First-principles data

| Crystal | Space group | Method | Volume [Å³ per atom] |
|---|---|---|---|
| CSi3 | P3m1 | CHGNet 0.3.0 (machine-learned potential) | 14.1 |
| As$_{2}$BePb | R3m, rhombohedral | DFT (r2SCAN) | 23.6 |